Compound; Symmetry; Case; Method; Remark; Result; expt.
monoclinic ordered Mg0.125Zn0.875Se0.25Te0.75; Cm; Zn-site B (site 6 of 7), 1 of 14 replaced; r2SCAN+SOC; doubtful: it includes the strain energy of another functional's geometry; substitutional energy 3.89 eV; -
Rh3AuZn4; Pmmm; Al substituting for Zn (next to 4 Au and 4 Rh), 1 in 16; r2SCAN meta-GGA; -; average DOS within approximately ±0.4 eV of the Fermi level 0.289 states/eV per atom; -
orthorhombic SrWO3; Imma; -; r2SCAN meta-GGA; doubtful; formation enthalpy -2.58 eV atom⁻¹; -
tetragonal Ti4Al5; I4/mmm; (110) surface, thickness t = 18.3 Å; OFR2; -; work function Φ 4.35 eV; -
rhombohedral barium bismuthate; R-3; (11-20) surface, thickness t = 9.3 Å; r2SCAN+rVV10; -; calculated minimum direct band gap 1.242 eV; -
tetragonal TaCo4Al5; P4/mmm; (110) surface, thickness t = 8.0 Å; vdW-DF-cx; -; average DOS within approximately ±0.2 eV of the Fermi level 0.706 states/eV per atom; -
tetragonal U2N2Te; I4/mmm; (101) surface, thickness t = 3.7 Å; HSE06 hybrid DFT; -; ionisation energy 3.01 eV; -
monoclinic MgHgZn4Te6; Cm; neutral interstitial Hg, relative to the pure elements, supercell of 36 atoms; r2SCAN meta-GGA; -; ΔEf 1.38 eV; -
tetragonal Cu8P; I4/mmm; -; TM; -; average DOS within approximately ±0.2 eV of the Fermi level 0.323 states/eV per atom; -
TaWMo2C4; P3m1; -; DFT-LDA; -; average DOS within approximately ±0.2 eV of the Fermi level 0.349 states/eV per atom; -
hexagonal MgYCu; P-62m; -; r2SCAN meta-GGA; -; "average DOS within approximately ±0.4 eV of the Fermi level 0.796 states/eV per atom; shear modulus (VRH average) 22.82 GPa; Young's modulus (Voigt–Reuss–Hill average) 61.11 GPa; elastic stiffness c11 88.65 GPa; elastic stiffness c12 43.50 GPa; elastic stiffness c13 57.30 GPa"; -
trigonal CuPd6AuSn4; P-3m1; (10-10) surface, thickness t = 11.7 Å; HSE06 hybrid DFT; -; calculated electronic band gap 0.00 eV; -
trigonal potassium hexachloroniobate(IV) (K2NbCl6); P-3m1; neutral H interstitial, relative to the pure elements, supercell of 27 atoms; r2SCAN meta-GGA; doubtful: it includes the strain energy of another functional's geometry; ΔEf 0.47 eV; -
tetragonal Mo5CuAl2; P-4m2; neutral Al-on-Mo antisite (next to 4 Al, 2 Cu and 8 Mo), periodic cell with 32 atoms; HSE06 hybrid DFT; -; average DOS within approximately ±0.4 eV of the Fermi level 0.430 states/eV per atom; -
orthorhombic LaLuO2Bi2S4; Imma; -; SevenNet-0+D3(BJ) (machine-learned potential); -; "shear modulus (VRH average) 24.08 GPa; Young's modulus (Voigt–Reuss–Hill average) 65.21 GPa; highest Γ-point phonon frequency of the simulation cell 570.9 cm-1; mixing enthalpy with respect to P4/nmm LuOBiS2 and P4/nmm LaOBiS2 6.504 meV per atom; Poisson's ratio (Voigt–Reuss–Hill average) 0.354"; -
TaWS2Se2; -; As substituting for Se (next to 1 Ta and 2 W) in a sheet, 1 in 12; HSE06 hybrid DFT; -; average DOS within approximately ±0.4 eV of the Fermi level 0.307 states/eV per atom; -
monoclinic La2YLuO6; P21/c; La-site Sr, 1 of 8 replaced; r2SCAN meta-GGA; -; "total magnetic moment per cell 0.927 Bohr magnetons; maximum local spin moment 0.074 Bohr magnetons"; -
hexagonal Y6RhIn2; P-62m; neutral interstitial In, relative to the pure elements, supercell of 27 atoms; r2SCAN+SOC; doubtful: it includes the strain energy of another functional's geometry; ΔEf -0.03 eV; -
triclinic CaAsP2; P-1; -; HSE06 hybrid DFT; -; "calculated widest DOS gap near the Fermi level EF 0.389 eV; calculated occupied-unoccupied gap 0.389 eV"; -
CdPSe2S; -; Sb substituting for Se in a sheet, 1 in 12; r2SCAN meta-GGA; -; "unit-cell edge length a 6.375 Å; unit-cell parameter b 11.37 Å; geometric thickness (center to center of the outermost atoms) 3.950 Å; mean dopant–nearest-neighbour distance 2.498 Å; relative variation of the area per atom 0.279 %"; -
tetragonal ordered Sr0.5Ca2.5Zn2; P4/mmm; (110) surface, thickness t = 10.4 Å; BEEF-vdW; doubtful; average DOS within approximately ±0.2 eV of the Fermi level 1.018 states/eV per atom; -
trigonal ordered Cs0.5K0.5ZnAs; P-3m1; (11-20) surface, thickness t = 10.5 Å; HSE12; doubtful: it includes the strain energy of another functional's geometry; surface formation energy 0.40 J/m^2; -
B1 sodium chloride; -; -; HSE06@PBE; -; "calculated widest DOS gap near the Fermi level EF 6.512 eV; calculated occupied-unoccupied gap 6.512 eV"; band gap 8.75 eV (rock salt, mostly low-temperature values)
monoclinic Ge3BiGaTe6; Cm; neutral Cu interstitial, periodic cell with 33 atoms; r2SCAN meta-GGA; -; average DOS within approximately ±0.4 eV of the Fermi level 0.293 states/eV per atom; -